Ta$_4$BeB$_3$(213) (Amm2) by r2SCAN meta-GGA => γ$_{surf}$ 3.71 J/m²